When tetragonal TiLiO2 (P4/mmm) is calculated with GGA-PBEsol, the volume is 8.5 Å³ per atom.

We ran HSE on half-Heusler NiHfSi (-0.75% (001) biaxial strain) and found that its theoretical smallest direct gap is 1.553 eV.

When orthorhombic TaScBa2O6 (Amm2) (+1% uniaxial deformation along [010]) is calculated with PET-MAD-S 1.6 (machine-learned potential), the volume is 14.2 Å³ per atom.

We ran GGA-PBE on trigonal SnRbCsF6 (P-3m1) (ordered P-3m1 structure with 100% unlike-atom pairs) (remark: doubtful: it includes the strain energy of another functional's geometry) and found that its formation energy is -2.74 eV per atom.

When TiNbN2 (P4/mmm) (+0.8% uniaxial strain along [001]) is calculated with MACE-MPA-0 (machine-learned potential), the volume is 10.3 Å³ per atom.

When rhombohedral Tl3AsSe3 (R3m) (+2% (10-10) biaxial strain) is calculated with GW (G0W0 from PBE), the theoretical band gap is 1.48 eV. Measurements on unstrained Tl3AsSe3 (R3m) find a band gap of 1.3 eV.

When orthorhombic GeSi4C5 (Imm2) is calculated with PET-MAD-S 1.6 (machine-learned potential), the lowest optical phonon at the zone centre (negative if imaginary) is 189.6 cm⁻¹.

When hcp Mg (P63/mmc) (-2.4% biaxial strain in the (11-20) plane) is calculated with GGA-PBEsol (remark: doubtful), the energy relative to the unstrained cell is 5.762 meV/atom.

We ran revPBE on tetragonal Ni2Mn6CN (P4/mmm) and found that its density of states within about 0.2 eV of the Fermi level is 0.557 states/eV per atom, its spin polarisation near the Fermi level is -5.84 % and its largest spin moment on one atom is 2.720 μB.

We ran GGA-PBE on CaGaSiH (P3m1) (on the lattice of CaGaGeH) (remark: doubtful: the gap is so narrow that the bands may be inverted) and found that its mean electron effective mass is 0.26 electron masses.

When rhombohedral Cu3ScSe3 (R-3) (at a pressure of 15 GPa) is calculated with r²SCAN, the hole mass (harmonic mean over directions) is 0.320 m_e.

When monoclinic TiWRe2Te8 (Pm) is calculated with rev-vdW-DF2 (remark: doubtful: it includes the strain energy of another functional's geometry), the formation energy is -0.15 eV per atom.